Computed values

Q: What does PBEsol give for Al2PSb in R3m (at 4 GPa)?
A: The change in cell volume is -5.303 %.

Q: What does PBEsol give for MnGa2SiO6 in P-6m2 (under an applied pressure of 9 GPa)?
A: The change in cell volume is -5.691 %.

Task: estimate the PBEsol result for HfVCSi in R3m (at 10 GPa).
Answer: change in cell volume -4.936 %

Q: What does PBEsol give for WMoN in R3m (under an applied pressure of 3 GPa)?
A: The change in cell volume is -0.835 %.

Q: What does PBEsol give for Zr2Ag in I4/mmm (at 3 GPa)?
A: The change in cell volume is -2.573 %.

Q: What does PBEsol give for CuIn2PS2 in I-4m2 (under an applied pressure of 1.5 GPa)?
A: The change in cell volume is -1.985 %.

Q: What does PBEsol give for ruthenium (under an applied pressure of 6 GPa)?
A: The change in cell volume is -1.637 %.

Q: What does PBE+D3(BJ) give for Al4C2Sn in R3m (under an applied pressure of 4 GPa)?
A: The change in cell volume is -3.989 %.